Simulation summary

* Mg2Zn3Se5 (I4/mmm): r2SCAN mass density 5.450 g/cc, average nearest-neighbor distance ⟨dNN⟩ 2.659 Å, lattice parameter along the a axis 3.805 Å, unit cell dimension c 26.92 Å, mean distance d_avg of the 6 nearest atoms from the Se site 2.691 Å